First-principles data

PBEsol run on LaY6LuSi8 in Cm finished: bulk modulus K = 90 GPa
PBEsol run on BaSn2Ge in I-42m finished: bulk modulus K = 42 GPa